First-principles data

Q: What does r²SCAN+rVV10 give for BaSc₂O₂ (space group I4/mmm, tetragonal)?
A: The net spin moment is 0.0 μ_B/atom.

Task: estimate the r2SCAN result for Li₃YAs₂ (space group P-3m1, trigonal).
Answer: net spin moment 0.0 μ_B/atom

Task: estimate the r²SCAN+rVV10 result for BaTh₂S₅ (space group P2₁/c, monoclinic).
Answer: net spin moment 0.0 μ_B/atom

Task: estimate the r²SCAN+rVV10 result for α-Bi₄(P₂Se₆)₃.
Answer: net spin moment 0.0 μ_B/atom

Task: estimate the r2SCAN result for Ba₃AlP₃ (space group Cmce, orthorhombic).
Answer: net spin moment 0.0 μ_B/atom

Q: What does r2SCAN give for ScFe₁₀Si₂ (space group C2/m, monoclinic)?
A: The net spin moment is 1.8 μ_B/atom.

Task: estimate the r2SCAN result for Ti₇WN₈ (space group Fm-3m, cubic).
Answer: net spin moment 0.0 μ_B/atom

Q: What does r²SCAN+D4 give for AlSiSe (space group R-3m, rhombohedral)?
A: The net spin moment is 0.0 μ_B/atom.

Task: estimate the r²SCAN+rVV10 result for Mg2Zn3SeS4 (space group I-4m2).
Answer: net spin moment 0.0 μ_B/atom

Q: What does r2SCAN give for BaGdCo₂O₅ (space group P4/mmm, tetragonal)?
A: The net spin moment is 0.0 μ_B/atom.

Q: What does r2SCAN give for LaGdO₂ (space group R-3m, rhombohedral)?
A: The net spin moment is 0.0 μ_B/atom.

Task: estimate the r2SCAN result for LaCCl (space group C2/m).
Answer: net spin moment 0.0 μ_B/atom

Q: What does r²SCAN+rVV10 give for Ho₂Cu₄As₅ (space group I4/mmm, tetragonal) (remark: 4f moments left out)?
A: The net spin moment is 0.0 μ_B/atom.

Q: What does PBEsol give for V₃Fe (space group Pm-3n, cubic)?
A: The net spin moment is 0.0 μ_B/atom.

Task: estimate the r²SCAN+rVV10 result for SnSe₃ (space group P2₁/m, monoclinic).
Answer: net spin moment 0.0 μ_B/atom

Q: What does r2SCAN give for MgZn₂Te₃ (space group Imm2, orthorhombic)?
A: The net spin moment is 0.0 μ_B/atom.

Q: What does HSE06 give for Al₂SeO₆ (space group Pnnm, orthorhombic)?
A: The net spin moment is 0.0 μ_B/atom.

Task: estimate the r2SCAN result for BaAg2Zn3 (space group Cmcm).
Answer: net spin moment 0.0 μ_B/atom

Q: What does LDA give for LaGeBi (space group Cmcm)?
A: The net spin moment is 0.0 μ_B/atom.

Task: estimate the r2SCAN result for CsSmMnSe₃ (space group Cmcm, orthorhombic) (remark: 4f moments left out).
Answer: net spin moment 0.0 μ_B/atom

Task: estimate the r²SCAN+U result for orthorhombic samarium chromite (remark: 4f moments left out).
Answer: net spin moment 0.0 μ_B/atom

Q: What does r2SCAN give for LiHfPd (space group P4/nmm, tetragonal)?
A: The net spin moment is 0.0 μ_B/atom.

Q: What does LDA give for Hf₂CuGe₄ (space group Cmcm, orthorhombic)?
A: The net spin moment is 0.0 μ_B/atom.

Task: estimate the r2SCAN result for Ti₃GaC₂ (space group P6₃/mmc, hexagonal).
Answer: net spin moment 0.0 μ_B/atom

Q: What does r²SCAN+U give for lithium titanium silicate (Li₂TiSiO₅) (space group P4/nmm, tetragonal)?
A: The net spin moment is 0.0 μ_B/atom.

Q: What does r2SCAN give for Ir₂AuBe₃ (space group P4/mmm, tetragonal)?
A: The net spin moment is 0.0 μ_B/atom.

Q: What does r2SCAN give for Ruddlesden-Popper SrSm₂Al₂O₇ (remark: 4f moments left out)?
A: The net spin moment is 0.0 μ_B/atom.

Q: What does r²SCAN+rVV10 give for Cu2ZnSnTe2S2 (space group C2)?
A: The net spin moment is 0.0 μ_B/atom.

Task: estimate the r²SCAN+U result for NiIn2GeO6 (space group P21/c).
Answer: net spin moment 0.0 μ_B/atom

Q: What does r²SCAN+U give for Cu₂NiSiO₅ (space group C2/c, monoclinic) (remark: the magnetic order is undecided)?
A: The net spin moment is 0.0 μ_B/atom.

Task: estimate the r2SCAN result for Ba₂CdGe₃ (space group Fmmm, orthorhombic).
Answer: net spin moment 0.0 μ_B/atom

Q: What does HSE06 give for LiPmTe₂ (space group R-3m, rhombohedral) (remark: 4f moments left out)?
A: The net spin moment is 0.0 μ_B/atom.